DFT results

At the DFT-r2SCAN level, C₄CuK₃N₄ in R3c (remark: signs depend on the cell's orientation) shows a nonlinear optical coefficient d33 of -1.25 pm/V, a nonlinear optical coefficient d31 of 1.25 pm/V and a nonlinear optical coefficient d22 of -0.30 pm/V.
At the DFT-r2SCAN level, PbTa2V2O11 in R-3m shows an enthalpy of formation of -2.7 eV/atom.
According to DFT-r2SCAN, BaO₆Si₂Sn in Cmcm (absolute temperature 600 K) has an a-axis lattice thermal conductivity of a single 100 nm grain of 1.8 W/(m K), a single-grain lattice thermal conductivity κ_l (b axis, 100 nm grain) of 1.1 W/(m K) and an intragrain lattice thermal conductivity along c for a grain size of 100 nm of 2.5 W/(m K).
According to DFT-r2SCAN, CuInS₄Y₂ in Cmcm has a square root of the a-axis mean-square displacement of Y at 298 K of 0.079 Å, a square root of the b-axis mean-square displacement of Y at 298 K of 0.092 Å, an rms displacement of Y along c at 298 K of 0.090 Å, a square root of the a-axis mean-square displacement of Cu at 298 K of 0.118 Å, a square root of the b-axis mean-square displacement of Cu at 298 K of 0.124 Å and an rms displacement of Cu along c at 298 K of 0.099 Å.
According to DFT-r2SCAN, Ca4PtZn3 in Pmm2 has a Δ_SC of 0.029 meV, a London penetration depth λ_L of 59 nm, a SC coherence length (ξ) of 2400 nm, a phonon-enhanced Sommerfeld coefficient of 18 mJ/(K² mol of formula units), a density of states at the Fermi level for both spins of 0.69 per eV per atom and an unscreened plasma energy ħω_pl of 4.0 eV.
According to DFT-r2SCAN, As₃Ge₂Mg₂P in C2 has an E above hull of 12 meV atom⁻¹, a cohesive energy of 3.26 eV/atom and a mass density of 3.89 g/cm³.
At the r2SCAN + SOC level, CrMg₂N₄Zn in I-42m (remark: The undoped crystal's own electrons and holes change the coefficient by 10 μV/K or more up to 10¹⁹ per cm³ at 900 K, and the second set's often at heavier doping and lower temperature too. Those values hang on the gap, and on giving electrons and holes the same relaxation time. r2SCAN usually makes a gap too narrow. HSE06 gives these bands a gap of 1.91 eV) shows an undoped Seebeck coefficient α at 600 K (scattering rate ∝ DOS) of -818 uV/K and an undoped Seebeck coefficient α at 900 K (scattering rate ∝ DOS) of -552 uV/K.
At the HSE06 + SOC level, mobile holes (h⁺) in SnTeZr in P4/nmm shows a S at carrier concentration 1e+18 cm⁻³ and T = 900 K of 23 uV/K, a S at carrier concentration 1e+19 cm⁻³ and T = 900 K of 23 uV/K, a S at carrier concentration 1e+20 cm⁻³ and T = 900 K of 29 uV/K and a S at carrier concentration 1e+21 cm⁻³ and T = 900 K of 50 uV/K.
At the r2SCAN and r2SCAN+rVV10 level, P₂Sr₂Zn in Cmc2₁ shows a largest component of the Pockels tensor of 0.88 pm/V, a largest EO figure of merit n³r of 21.5 pm/V and a highest n³r normalized by the relative permittivity in the field direction of 1.19 pm/V.
At the DFT-HSE06 level, holes in ErBi2O4Br in P4/mmm shows a (S²σ/τ)_max at T = 300 K subject to abs(S) ≥ 100 μV/K of 10 ×10¹⁰ W/(m K² s).
At the r2SCAN+U level, NiO₈S₂Sr in R-3 (absolute temperature 300 K) shows a median MFP of heat-carrying phonons of 9.7 nm, a median heat-carrier speed of 2.7 km/s and a median lifetime of the phonons responsible for heat conduction of 3.2 ps.
According to r2SCAN + SOC, electrons as charge carriers in γ-F₂Sn in P4₁2₁2 has a highest power factor normalised by the relaxation time at 300 K of 12 ×10¹⁰ W/(m K² s), a highest power factor normalised by the relaxation time at 600 K of 34 ×10¹⁰ W/(m K² s) and a highest power factor normalised by the relaxation time at 900 K of 55 ×10¹⁰ W/(m K² s).